DFT results

| Formula | Space group | Case | Method | Remark | Result |
|---|---|---|---|---|---|
| ZrMoS5 | Pm | at 4 GPa | GFN1-xTB (tight binding) | doubtful: so small a gap may close between the k-points | computed bandgap 0.0 eV |
| Al10NbW | P312, #149 | - | PET-OMat-S (machine-learned potential) | - | lowest zone-center optical phonon frequency (negative if imaginary) 134.5 1/cm |
| CdIMnP | Cm, #8 | +2% biaxial strain in the (001) plane | optB86b-vdW | - | magnetic moment 0.0 μ_B/atom |
| Zr2HfCN2 | P3m1 | - | PBE | - | DOS within ~0.2 eV of EF 0.293 states/eV per atom |
| CoPdTe4 | P2/m, #10 | -1.6% biaxial strain in the (001) plane | LDA | - | cell volume per atom 22 Å³/atom |
| macedonite (O3PbTi) | - | +1.6% uniaxial strain along [110] | optB88-vdW | - | computed Eg^dir 1.967 eV |
| NiCuSn8 | C222 | - | SevenNet-l3i5 (machine-learned potential) | - | E_form 0.0 eV per atom |
| Hf2N4TiZr | Cm, #8 | - | rSCAN | doubtful: it includes the strain energy of another functional's geometry | E_form -2.0 eV per atom |